a free-standing (111) film of 6 cation layers cut from monoclinic (P21/c) ZrO2, bare, doped with 2 N for O and 1 O vacancy per 49 Å² cell, dopants in the outermost cation layer / r2SCAN+rVV10 (remark: this method missed its lab check) / segregation energy from the film's middle (negative if favorable): -0.571 eV per N